At the r²SCAN+U level, Ba$_4$CaMn$_2$O$_9$ in P321, no. 150 shows a mean Bader basin volume (Ba) of 23.3 Å³, a mean Bader basin volume (Ca) of 12.2 Å³, a mean Bader basin volume (Mn) of 6.7 Å³ and a mean Bader basin volume (O) of 13.8 Å³.
At the r²SCAN+U level, NpAmO$_3$ in Pnma, no. 62 shows a mean Bader basin volume (Np) of 16.7 Å³, a mean Bader basin volume (Am) of 20.3 Å³ and a mean Bader basin volume (O) of 13.8 Å³.
At the r²SCAN+U level, MgNiGa4O8 in R3m shows a mean Bader basin volume (Mg) of 5.1 Å³, a mean Bader basin volume (Ni) of 8.4 Å³, a mean Bader basin volume (Ga) of 7.5 Å³ and a mean Bader basin volume (O) of 12.5 Å³.
At the r²SCAN+rVV10 level, C$_3$H$_3$O$_3$N$_2$Br in P2$_1$/m, no. 11 shows a mean Bader basin volume (C) of 7.9 Å³, a mean Bader basin volume (H) of 6.2 Å³, a mean Bader basin volume (O) of 14.4 Å³, a mean Bader basin volume (N) of 10.4 Å³ and a mean Bader basin volume (Br) of 30.8 Å³.
At the r²SCAN+rVV10 level, C$_{20}$H$_8$CoN$_6$S$_8$ in P$\bar{1}$, no. 2 shows a mean Bader basin volume (Co) of 11.9 Å³, a mean Bader basin volume (C) of 10.4 Å³, a mean Bader basin volume (N) of 20.2 Å³, a mean Bader basin volume (H) of 6.2 Å³ and a mean Bader basin volume (S) of 23.0 Å³.
According to DFT (r2SCAN), Tl$_6$WO$_{12}$ in R$\bar{3}$, no. 148 has a mean Bader basin volume (Tl) of 15.8 Å³, a mean Bader basin volume (W) of 8.7 Å³ and a mean Bader basin volume (O) of 13.0 Å³.
According to DFT (r2SCAN), Hf$_5$CoZn$_4$ in P4/mmm, no. 123 has a mean Bader basin volume (Hf) of 16.1 Å³, a mean Bader basin volume (Co) of 18.2 Å³ and a mean Bader basin volume (Zn) of 18.6 Å³.
At the r²SCAN+rVV10 level, Rb$_2$TlMg$_2$Br$_7$ in I4/mmm, no. 139 shows a mean Bader basin volume (Rb) of 29.3 Å³, a mean Bader basin volume (Tl) of 32.3 Å³, a mean Bader basin volume (Mg) of 5.8 Å³ and a mean Bader basin volume (Br) of 38.2 Å³.
At the DFT (r2SCAN) level, Ag$_2$V$_2$O$_7$ in C2/m, no. 12 shows a mean Bader basin volume (Ag) of 17.4 Å³, a mean Bader basin volume (V) of 7.6 Å³ and a mean Bader basin volume (O) of 15.9 Å³.
According to DFT (r2SCAN), Y2CuIn in Fm-3m has a mean Bader basin volume (Y) of 17.6 Å³, a mean Bader basin volume (Cu) of 25.8 Å³ and a mean Bader basin volume (In) of 35.4 Å³.
At the DFT (r2SCAN) level, SrNi$_2$Al$_3$ in Cmcm, no. 63 shows a mean Bader basin volume (Sr) of 19.3 Å³, a mean Bader basin volume (Ni) of 23.4 Å³ and a mean Bader basin volume (Al) of 12.5 Å³.
According to r²SCAN+U, Fe$_3$(AsO$_4$)$_2$(O$_2$)$_4$ in P1, no. 1 has a mean Bader basin volume (Fe) of 8.6 Å³, a mean Bader basin volume (As) of 7.6 Å³ and a mean Bader basin volume (O) of 14.8 Å³.
At the r²SCAN+U level, Zn$_2$V$_3$O$_8$ in P6$_3$mc, no. 186 shows a mean Bader basin volume (Zn) of 9.6 Å³, a mean Bader basin volume (V) of 6.9 Å³ and a mean Bader basin volume (O) of 12.2 Å³.
At the r²SCAN+rVV10 level, SiS$_2$ in P2$_1$/c, no. 14 shows a mean Bader basin volume (Si) of 5.6 Å³ and a mean Bader basin volume (S) of 33.0 Å³.
According to DFT (r2SCAN), La$_2$RuRhP$_2$O$_2$ in P$\bar{4}$m2, no. 115 has a mean Bader basin volume (La) of 19.3 Å³, a mean Bader basin volume (Ru) of 17.1 Å³, a mean Bader basin volume (Rh) of 17.2 Å³, a mean Bader basin volume (P) of 19.8 Å³ and a mean Bader basin volume (O) of 13.2 Å³.
At the r²SCAN+U level, CsBaCoF6 in Imma shows a mean Bader basin volume (Cs) of 37.0 Å³, a mean Bader basin volume (Ba) of 24.5 Å³, a mean Bader basin volume (Co) of 7.3 Å³ and a mean Bader basin volume (F) of 16.2 Å³.